DFT results

At the rev-vdW-DF2 level, an ordered monolayer of the phosphonic acid C12H11O3P (R-PO(OH)2 → RPO3H* + ½ H2, R = biphenyl-4-yl) on bare Pt(111) (5 molecules per nm², 2 per cell) (remark: not checked against measurements) shows a WF of the uncoated surface of 5.97 eV.